Calculations on rhombohedral ZrV₂C₂ in R3̄m, #166 with MACE-MPA-0 (machine-learned potential) yield an E_form of -0.50 eV atom⁻¹.

Calculations on rhombohedral In₄GaAs₂P₃ in R3m, #160 with HISS yield an average volume per atom of 25.2 Å3/atom.

Calculations on orthorhombic AsOF in Pna2₁, #33 (+3% uniaxial strain along [001]) with r2SCAN-L yield a calculated energy band gap of 4.26 eV.

Calculations on tetragonal Pt₃RhCu₂Al₆ in I4mm, #107 (-1% biaxial strain in the (001) plane) with DFT (PBEsol) yield a frequency of the lowest Γ-point optical mode (negative values denote imaginary frequencies) of 56.20 cm^-1.

Calculations on tetragonal VMo₃ in P4/mmm, #123 with DFT (PBEsol) yield a Debye temperature (elastic) of 469.0 K.

Calculations on rhombohedral In₂SeS in R3m, #160 with MACE-MPA-0 (machine-learned potential) (remark: without LO-TO splitting) yield a highest phonon wavenumber at q = 0 (without LO–TO splitting) of 226 cm^-1.

With HISS, we obtain for VTa4MoC6 in P-3m1 a near-Fermi-level density of states (DOS, window half-width ≈ 0.4 eV) of 0.311 states/eV per atom.

With PET-OMAD-S (machine-learned potential), we obtain for SrSc2HfO6 in P-3m1 a GH of 52.84 GPa, a Hill Young's modulus EH of 141.6 GPa, an elastic modulus C11 of 209.7 GPa, an elastic modulus C12 of 103.2 GPa, an elastic modulus C13 of 115.0 GPa and an elastic modulus C33 of 253.8 GPa.